At the r2SCAN+SOC level, ordered HgS₀.₅Se₀.₅ (R3̄m) (remark: doubtful: it includes the strain energy of another functional's geometry) shows a total energy with respect to the Amm2 structure of -79.44 meV/atom.
According to r²SCAN, sodium lanthanum zirconium oxide (NaLaZr₂O₆) (Imm2) has a total energy with respect to the Amm2 structure of -24.52 meV/atom.
According to AM05+U, ordered SrZr₀.₅Ti₀.₅O₃ (I4/m) has a total energy with respect to the Amm2 structure of -35.26 meV/atom.
According to rSCAN, ordered PbS₀.₅Se₀.₅ (P4/mmm) (remark: doubtful: it includes the strain energy of another functional's geometry) has a total energy with respect to the Amm2 structure of -30.99 meV/atom.
At the r²SCAN level, the Mo-Ru compound MoRu (P6̄m2) (remark: doubtful: it includes the strain energy of another functional's geometry) shows a total energy with respect to the Amm2 structure of -96.15 meV/atom.
According to r2SCAN+rVV10, ordered Si₀.₅Sn₀.₅ (P6₃mc) (remark: doubtful: it includes the strain energy of another functional's geometry) has a total energy with respect to the Amm2 structure of -233.3 meV/atom.
According to GGA-PBE, rhombohedral BaTiO3 (R3m) has a total energy with respect to the Amm2 structure of -0.44 meV/atom.
According to rSCAN, monoclinic Ba₂BiTaO₆ (remark: doubtful: it includes the strain energy of another functional's geometry) has a total energy with respect to the Amm2 structure of -122.6 meV/atom.
At the rigid-ion Morse (force field) level, strontium zirconium tin oxide (Sr₂ZrSnO₆) (P4mm) (remark: doubtful) shows a total energy with respect to the Amm2 structure of -0.01 meV/atom.
According to GGA-PBE, rubidium tantalum oxide (RbTaO₃) (Pm3̄m) has a total energy with respect to the Amm2 structure of 4.17 meV/atom.
At the GGA-PBE level, ordered PbZr₀.₅Ti₀.₅O₃ (P4mm) (remark: doubtful: it includes the strain energy of another functional's geometry) shows a total energy with respect to the Amm2 structure of -11.85 meV/atom.
According to GGA-PBEsol, PbZrO3 (Pnma) (remark: doubtful: it includes the strain energy of another functional's geometry) has a total energy with respect to the Amm2 structure of -3.32 meV/atom.
At the MACE-MPA-0 (machine-learned potential) level, potassium niobium oxide (KNbO₃) (P4mm) shows a total energy with respect to the Amm2 structure of 1.61 meV/atom.
At the SCAN level, BaTiS3 (P4mm) shows a total energy with respect to the Amm2 structure of 2.60 meV/atom.
According to GGA-PBE, CaSrZr2O6 (P4/mmm) has a total energy with respect to the Amm2 structure of 27.00 meV/atom.